Computed values

| crystal | symmetry | case | method | remark | result |
|---|---|---|---|---|---|
| SnB2O3F2 | P31m | sheet, 1 layer | r²SCAN+rVV10 | - | formation energy -2.42 eV atom⁻¹ |
| RuRh2Co (11-20) | R-3m | t_film = 7.9 Å | vdW-DF | - | E_vac − E_F 4.20 eV |
| Y2Pt (001) | Pnma | t_film = 4.4 Å | HSE06 | - | mean density of states in a window of roughly ±0.4 eV centred on E_F 0.588 states/eV per atom |
| InGaAl2N4 | I-4 | Hg_Al defect (site 1 of 2), substituted fraction x = 1/8 | LAK | - | total magnetic moment per cell 1 Bohr magnetons; maximum local spin moment 0.166 Bohr magnetons |
| Mn2SCl2 | C2/m | - | HSE06+SOC | - | calculated widest gap in the density of states around E_F 3.852 eV; calculated HOMO-LUMO gap 3.852 eV; maximum local spin moment 4.505 Bohr magnetons; maximum on-site orbital magnetic moment (absolute value) 0.001 Bohr magnetons |
| Zr6AlTe2 | P31m | Se_Te defect, substituted fraction x = 1/6 | r²SCAN-L | doubtful: it includes the strain energy of another functional's geometry | ΔE_sub -0.44 eV |
| Cs2PbF6 | P-3m1 | - | PET-MAD-S 1.6+D3(BJ) (machine-learned potential) | - | mean atomic volume 19.4 A^3/atom |
| ScRhAu2 | P4/mmm | Nb substituting for Sc, 1 in 8 | r²SCAN+SOC | - | mean density of states in a window of roughly ±0.4 eV centred on E_F 0.371 states/eV per atom |
| Ca2VO4 | - | (010) film, slab thickness of about 14 Å, surface indexed in the ordered cell | HSE12s | - | conduction band minimum below the vacuum level 1.09 eV |
| Ca2AlGaAs2O2 | Cm | - | HISS | - | effective mass of electrons 0.28 m₀ |
| C15 TaCr2 | - | Bi_Cr defect, substituted fraction x = 1/16 | PBEsol | - | mean density of states in a window of roughly ±0.4 eV centred on E_F 0.952 states/eV per atom |
| La2Ir4CuAs3 | P-4m2 | Vac_La⁰ defect, 30-atom supercell, referenced to the pure elements | r²SCAN | - | defect formation enthalpy ΔH_f 4.88 eV |
| Tl4ZrTe4 (110) | C2/m | t_film = 16.2 Å | PBEsol | - | conduction band minimum below the vacuum level 3.94 eV |
| antifluorite Mg2Ge | Fm-3m | Mo substituting for Mg, 1 in 32 | r²SCAN | - | lattice parameter a 6.359 Å; average distance from the dopant site to its 4 nearest neighbors 2.710 Å; relative change in volume per atom -0.396 % |
| FrAgSnCl2F4 | C2 | - | PET-MAD-S 1.6+D3(BJ) (machine-learned potential) | - | mean atomic volume 24.9 A^3/atom |
| InNiO3 (11-20) | R3c | t_film = 10.4 Å | r²SCAN+rVV10 | doubtful: it includes the strain energy of another functional's geometry | surface energy 1.57 J m-2 |